[r2SCAN meta-GGA] C₄H₁₄F₂CoN₂O₆ (P2₁/c): Debye temperature from elastic constants = 392.1 K
[DFT-LDA] CeRu₂Sb₂ (I4/mmm): near-Fermi-level density of states (DOS, window half-width ≈ 0.2 eV) = 2.079 states/eV per atom, DOS spin polarization near EF = 65.53 %, maximum atom-resolved spin moment = 0.671 μ_B
[DFT-LDA] As₄GeSTe₆ (P-3m1) (remark: doubtful: it includes the strain energy of another functional's geometry): formation energy = -0.05 eV/atom
[r2SCAN meta-GGA] FeGa₃ (P4₂/mnm), +6.75% [100]/[001] shear strain (remark: doubtful): mh* (harmonic average over directions) = 0.811 mₑ
[PET-OMat-S (machine-learned potential)] Cd₆MgS₇ (R3m), biaxially strained by +0.75% in the (0001) plane: V/N = 25.9 Å^3/atom
[TM] TaCdCu (P4/nmm): calculated VBM–CBM gap = 0.00 eV
[GGA-PBEsol] Sr2ZrTaO6 (Fm-3m), on the lattice of Ba2ZrTaO6: near-Fermi-level density of states (DOS, window half-width ≈ 0.2 eV) = 0.201 states/eV per atom, G_Hill = 74.71 GPa, Hill-averaged Young's modulus = 192.5 GPa, elastic stiffness coefficient c11 = 315.5 GPa, elastic stiffness coefficient c12 = 69.31 GPa, elastic stiffness coefficient c44 = 52.84 GPa
[GGA-PBEsol] CoCu₄Ti₃ (P4mm): V/N = 12.8 Å^3/atom
[GGA-PBEsol] rock-salt CoO, +1.6% biaxial (110) strain at constant perpendicular cell length (remark: not the ground state; doubtful): near-Fermi-level density of states (DOS, window half-width ≈ 0.2 eV) = 1.990 states/eV per atom, DOS spin polarization near EF = -73.55 %, strain energy Es = 4.105 meV/atom
[HSE06 hybrid DFT] GaMgN₃Si (Cc): minimum first-shell coordination distance d_min of Si = 1.714 angstrom, maximum distance from Si to its first-shell neighbors = 1.775 angstrom
[MACE-MPA-0+D3(BJ) (machine-learned potential)] In6NP3As2 (Pm): K0 = 70 GPa
[HSE06@PBE] monoclinic AgS₂Sb (C2/c), biaxially strained by -1.2% in the (100) plane: calculated VBM–CBM gap = 2.14 eV [measured: unstrained AgS2Sb (miargyrite, C2/c): band gap = 1.7 eV]
[GGA-PBEsol] FeRh2Al3 (P4/mmm): K0 = 208 GPa
[GGA-PBEsol] Li₄N₂Ni (Immm) (remark: not the ground state): lowest Γ-point phonon frequency excluding acoustic modes (imaginary reported as negative) = 172.0 cm^-1
[HSE06+BSE] Pb₃S₄Zn (P-43m): median energy of optical excitations = 4.266 eV
[r2SCAN meta-GGA] In₂Ni₄SbSn (Pm), using the Cu₄In₂SnSb cell parameters: average nearest-neighbor distance ⟨dNN⟩ = 2.587 angstrom, avg. NN distance at the Ni site (9 neighbors) = 2.749 angstrom